DFT results

N at the Σ3 (112)[11̄0] CTB in BCC Mo, at interstitial sites, 8.22 atoms nm⁻² of solute by r2SCAN + Landauer transport (remark: this method missed its lab check on pure metals' clean boundaries) -> RA_doped − RA_clean 0.438 fΩ m², ASR (area-specific resistance) 1.09 fΩ m², mean probability of electron backscattering at the interface 56.7 %, G/A (Landauer) 0.5192 ×10¹⁵ S/m²
pristine NiSi(010) in the Pnma setting with b as the smallest lattice parameter, surface Ni atom (bonded to 4 Si, and to O of the adsorbate; 0.1 Å above the adsorbate-free surface's top heavy atom) beside intact adsorbed RuO4, surface concentration Γ = 0.89 nm⁻² by r2SCAN on r2SCAN+rVV10 geometries (remark: the thin slab distorts; the surface is metastable, as it has a lower form; partly dissociated, with a bond stretched by over 18%; at best metastable, as a reacted form is lower) -> initial-state Bader charge of Ni (no core hole) -0.20 e, atoms-in-molecules (AIM) charge on Ni with the core vacancy present and its charge counted 0.09 e
Ru(CH₃C(CH₂)CHC(CH₂)CH₂) surface species on the (101̄5) facet of Ru by rev-vdW-DF2 (remark: this method missed its lab check) -> formation energy referenced to solid Ru and gas-phase CH₄ and H₂ 4.30 eV
Si(CH₃)₂(OH)–OH + H₃PO₄ (aqueous Si–O cleavage, low-k organosilicate cluster model), direct mechanism with no adduct intermediate, 3 additional explicit waters, etchant concentration 1 mol/L by LC-ωPBE-D3(BJ)/SMD//B3LYP-D4 (remark: this method missed its lab check) -> overall free-energy barrier ΔG‡ (25 °C, largest climb from the reactants or any earlier minimum) 93.3 kJ/mol, log10 of the reaction rate per bond in 1/s from the Eyring equation at 25 °C with 1 M etchant -3.5
P(CH₃)₂* → PCH₃* + CH₃* on Cu(111) by rev-vdW-DF2 -> transition-state C–P bond length for the bond being broken 2.53 angstrom, modulus of the imaginary harmonic frequency of the transition structure on a rigid slab 201 cm⁻¹, net atomic Bader charges summed over the adsorbate in the transition state -0.19 e, ZPE correction to Ea,fwd -0.05 eV
pyridine adsorbed on hydroxylated monoclinic HfO2(-111), with 2.3 terminal OH and 2.3 bridging OH per nm², intact molecule, surface coverage 0.76 nm^-2 by r2SCAN+rVV10 (remark: not checked against measurements) -> energy of adsorption, negative when adsorption is favorable -1.47 eV
alpha-quartz silicon(IV) oxide, Ge–C defect pair (Ge_Si–C_O), charge 0, spin 1, about C1 symmetry, nucleus: O with 2 Si at 1.61 to 1.62 Å, 2.75 Å from the atom with the most spin by PBEsol on HSE06 geometries -> isotropic hyperfine parameter a for ¹⁷O -12.1 MHz, anisotropic ¹⁷O hyperfine coupling constant b (A∥ = a + 2b) -2.55 MHz, CQ(¹⁷O) -4.81 MHz, Voronoi spin population of the atom 0.040 electrons
Pca21-phase ZrO₂ doped with 6.25% La and 6.25% Ga (cation-site basis) and containing 3.12% compensating O vacancies (O-site basis), zero stress, one Zr₂₈La₂Ga₂O₆₂ special quasirandom structure (SQS) by r2SCAN+rVV10 (remark: not checked against measurements; the polar phase is strongly distorted) -> orientationally averaged ε∞ 4.91
freestanding Hf₀.₅Zr₀.₅O₂ membrane with (011) faces and 8 cation layers, derived from the polar oIII polymorph (Pca2_1), polar axis c, Hf and Zr in alternate planes, with 1 × (3 O replaced by 2 N) on each face per 37 Å² cell by r2SCAN+rVV10 (remark: not checked against measurements) -> energy of the parent bulk crystal relative to the bulk monoclinic (P21/c) phase 38.7 meV per cation, vacuum level step across the film (positive-polarization side minus negative-polarization side) -0.58 eV
Au (space group Fm-3m), interstitial N by r2SCAN -> relaxation volume V_rel calculated with a supercell of 216 lattice sites 14.7 Å^3, shortest defect–Au distance 2.07 angstrom, Bader charge of the N defect atom -0.79 e
AlOF in amorphous form, reaction AlH2* + F* + H2(g) → AlH3* + HF(g) at a top Al atom (originally bonded to 4 F and 2 O), with surface reconstruction, 1.39 nm² surface cell by r2SCAN+rVV10 (remark: not checked against measurements; a state may be metastable; one site of one small amorphous model) -> ΔE_uptake of the ligand 3.54 eV
amorphous phase of In-Ga-Zn-O with 2:3:1 cation stoichiometry, O atom (bonded to 2 In and 1 Ga; 3.10 Å from the defect) at interstitial H (charge -1; as a hydroxyl; nearest metals Ga at 2.5 Å, Ga at 2.7 Å, In at 2.8 Å, In at 3.0 Å and Ga at 3.2 Å) by HSE06 on r2SCAN geometries (remark: such values missed their lab check; a learned potential made the glass; it may ionize in a larger cell; metals trap two of the electrons, and in HSE06 such forms are almost never as stable as charge +1) -> C_Q(¹⁷O) 4.64 MHz